Calculated properties

monoclinic ordered Ga0.5Al0.5N [Cm]; DFT-PBEsol; effective mass of electrons 0.24 m0
cubic PtFeBa2O6 [Fm-3m]; DFT-PBEsol; atomic volume 12.7 Å3/atom
hexagonal Au3Fe2Ge [P6_3/mmc]; PBEsol+SOC; density of states within about 0.4 eV of the Fermi energy 0.778 states/eV per atom; maximum site-projected spin moment 3.021 μ_B; max. abs. orbital moment on a single atom 0.024 μ_B
monoclinic PbRb2Br4 [C2/m]; SCAN (remark: doubtful: it includes the strain energy of another functional's geometry); formation energy -1.69 eV per atom
1T-TiTe2; mBEEF; density of states within about 0.2 eV of the Fermi energy 0.421 states/eV per atom; average v_F 4.105 10⁵ m/s
monoclinic Al3BNAs3 [Cm]; DFT-r2SCAN; formation energy -0.36 eV per atom
Mg2Sb2O7 [C2/m]; AK13 (remark: doubtful); harmonic mean of the directional hole effective masses 5.786 m0
cubic ZnMgRb2F6 [Fm-3m]; DFT-PBEsol (remark: without LO-TO splitting); top zone-centre optical mode 476 cm-1
monoclinic H4CoO2F2 [C2/m]; r2SCAN+rVV10; crystallographic density D_x 3.081 g/cm3; mean distance to the closest neighbouring atom 1.243 angstrom; a 6.346 angstrom; length of lattice vector b 7.491 angstrom; c 3.068 angstrom; conventional unit cell angle β 100.6 deg
rhombohedral GaBiO3 [R-3c]; DFT-HSE06; computed energy band gap 3.53 eV
Zr3TaSe8 [R-3m]; GFN1-xTB (tight binding) (remark: doubtful: it relaxed to a cell whose proportions differ from the given one's by over 8%); computed energy band gap 0.00 eV
Ti4SiC3 MAX phase, on the lattice of Ti4GaC3; DFT-PBEsol; density of states within about 0.4 eV of the Fermi energy 0.282 states/eV per atom
Nb8Mo [I4/mmm]; GFN1-xTB (tight binding); elastic modulus C44 46.04 GPa; Poisson's ratio from the Hill-averaged bulk and shear moduli 0.325
rhombohedral FeIn2BiO6 [R3]; DFT-r2SCAN (remark: not the ground state; doubtful: two programs disagree under PBEsol); computed energy band gap 1.28 eV
tetragonal TiSiO4 [I4_1/a], +3% uniaxial strain along [110]; DFT-r2SCAN; c 10.11 angstrom; crystallographic density D_x 4.330 g/cm3; mean distance to the closest neighbouring atom 1.712 angstrom; shortest bond length from Si to its first coordination sphere 1.654 angstrom; maximum first-shell Si–neighbour separation r_max 1.667 angstrom; ⟨ε_⊥⟩ -1.063 %
moganite (SiO2) [C2/c], +3% uniaxial strain along [100], other dimensions held; DFT-PBEsol (remark: doubtful); harmonic mean of the directional hole effective masses 3.524 m0
cubic GaCoRuTa [P-43m]; SOGGA; density of states within about 0.4 eV of the Fermi energy 0.525 states/eV per atom; spin polarization near the Fermi level 12.57 %; maximum site-projected spin moment 0.654 μ_B
tetragonal PtS; WC; lowest q = 0 optical phonon frequency ν_opt (minus sign if imaginary) 105.3 cm-1
MnFe6Ge6 [P6/mmm], +2% uniaxial strain along [11-20]; DFT-r2SCAN; ⟨ε_⊥⟩ -0.417 %
rhombohedral Mg2Cd5Te7 [R3m]; DFT-r2SCAN; a 4.621 angstrom; c 79.05 angstrom; crystallographic density D_x 5.124 g/cm3; mean distance to the closest neighbouring atom 2.821 angstrom; shortest bond length from Cd to its first coordination sphere 2.834 angstrom; maximum first-shell Cd–neighbour separation r_max 2.845 angstrom
orthorhombic CoMo5Nb2 [Pmmm]; DFT-HSE06; atomic volume 15.5 Å3/atom
cubic RuNbLiSi [F-43m]; GAM; atomic volume 13.2 Å3/atom
tetragonal BiRb2CsO4 [I-42m]; DFT-HSE06; effective mass of electrons 0.58 m0
tetragonal IrHf [P4/mmm]; WC; density of states within about 0.2 eV of the Fermi energy 0.786 states/eV per atom; average v_F 5.066 10⁵ m/s